Computed values

DFT (r2SCAN) predicts that B7NP6 [No. 119] has an average volume per atom of 10.8 A^3/atom.

WC predicts that MgTiPtCu intermetallic [No. 216] has a computed E_g of 0.00 eV.